DFT results

orthorhombic HfCoNiSi2 (#66) by SCAN => density of states N(E) averaged over approximately EF ± 0.2 eV 0.504 states/eV per atom
trigonal MgHf2Ni4Al (#164), +0.5% biaxial strain in the (10-10) plane by r²SCAN => density of states N(E) averaged over approximately EF ± 0.2 eV 0.594 states/eV per atom, E_strain 0.439 meV atom⁻¹, ⟨σ∥⟩ (tension positive) 1.119 GPa
rhombohedral Ti2Co3Ir (#166) by LDA => density of states N(E) averaged over approximately EF ± 0.2 eV 1.412 states/eV per atom
Hf2VSe4Te2 (Cm) by r2SCAN+D3(BJ) => density of states N(E) averaged over approximately EF ± 0.2 eV 0.285 states/eV per atom, electron spin polarization in an energy window around EF 53.80 %, maximum atom-resolved spin moment 1.708 μ_B
tetragonal NbPSe (#129), on the lattice of UPSe by r²SCAN => density of states N(E) averaged over approximately EF ± 0.2 eV 0.733 states/eV per atom
FeCo3Pt (P21/m) by PBEsol => density of states N(E) averaged over approximately EF ± 0.2 eV 0.948 states/eV per atom, electron spin polarization in an energy window around EF -56.90 %, maximum atom-resolved spin moment 2.675 μ_B
orthorhombic Mo5Ir (#38) by r²SCAN => density of states N(E) averaged over approximately EF ± 0.2 eV 1.055 states/eV per atom
orthorhombic Ni2Fe3Co2 (#44) by PBEsol => density of states N(E) averaged over approximately EF ± 0.2 eV 0.828 states/eV per atom, electron spin polarization in an energy window around EF -55.18 %, maximum atom-resolved spin moment 2.603 μ_B
ZrGa2-type TiAl2, +2.25% biaxial strain in the (100) plane by vdW-DF2 => density of states N(E) averaged over approximately EF ± 0.2 eV 0.468 states/eV per atom, E_strain 9.770 meV atom⁻¹, ⟨σ∥⟩ (tension positive) 3.969 GPa
trigonal TaTi2Se4Te2 (#156), +2% biaxial strain in the (0001) plane, other dimensions held by rev-vdW-DF2 (remark: doubtful: the average over energy may be far from the value at the Fermi level itself, and can even change the other way) => density of states N(E) averaged over approximately EF ± 0.2 eV 0.858 states/eV per atom
Bi2RuAlO6 (R-3m) by AM05 => density of states N(E) averaged over approximately EF ± 0.2 eV 0.339 states/eV per atom, electron spin polarization in an energy window around EF -80.70 %, maximum atom-resolved spin moment 0.750 μ_B
Sn6Si3C (I-4m2), at 1 GPa by LAK (remark: doubtful) => density of states N(E) averaged over approximately EF ± 0.2 eV 0.181 states/eV per atom
tetragonal TiTa2Ge2 (#127), +2.25% shear strain between [001] and [100] by r²SCAN => density of states N(E) averaged over approximately EF ± 0.2 eV 0.298 states/eV per atom, E_strain 3.374 meV atom⁻¹, stress in shear 2.960 GPa
monoclinic InAlPSb (#11) by PBEsol => density of states N(E) averaged over approximately EF ± 0.2 eV 0.294 states/eV per atom
fcc Ir (Fm-3m) by LDA => density of states N(E) averaged over approximately EF ± 0.2 eV 0.895 states/eV per atom, Fermi velocity averaged over the Fermi surface 8.078 10⁵ m/s
monoclinic Y3Te2Se2 (#12) by HSE06 => density of states N(E) averaged over approximately EF ± 0.2 eV 0.237 states/eV per atom
tetragonal RuPt2Ni2Ga5 (#99), at 4 GPa by LDA => density of states N(E) averaged over approximately EF ± 0.2 eV 0.421 states/eV per atom
ReTi2S2Se4 (P3m1) by r²SCAN => density of states N(E) averaged over approximately EF ± 0.2 eV 0.409 states/eV per atom
trigonal Zr2TiCN2 (#156), +2.4% shear strain between [0001] and [1-100] by HSE06 => density of states N(E) averaged over approximately EF ± 0.2 eV 0.242 states/eV per atom
NbS2, sheet, +2% uniaxial strain in its plane, at right angles to a shortest lattice vector, other dimensions held by GFN1-xTB (tight binding) => density of states N(E) averaged over approximately EF ± 0.2 eV 1.219 states/eV per atom, E_strain 1.991 meV atom⁻¹, uniaxial stress (tension positive) 0.827 N/m
Ti2RuSi2 (P4/mbm), -2.4% uniaxial strain along [100], other dimensions held by PBEsol => density of states N(E) averaged over approximately EF ± 0.2 eV 0.604 states/eV per atom, E_strain 9.457 meV atom⁻¹, longitudinal stress in uniaxial tension (+) or compression (−) -8.725 GPa
trigonal barium disilicide, -3% uniaxial strain along [1-100], other dimensions held by MS-PBEl => density of states N(E) averaged over approximately EF ± 0.2 eV 0.258 states/eV per atom, Fermi velocity averaged over the Fermi surface 5.690 10⁵ m/s, E_strain 9.591 meV atom⁻¹, longitudinal stress in uniaxial tension (+) or compression (−) -4.051 GPa
orthorhombic Co2PtAl3 (#65) by HSE06 => density of states N(E) averaged over approximately EF ± 0.2 eV 0.226 states/eV per atom
1T-titanium diselenide by vdW-DF3-opt1 => density of states N(E) averaged over approximately EF ± 0.2 eV 0.311 states/eV per atom, Fermi velocity averaged over the Fermi surface 3.459 10⁵ m/s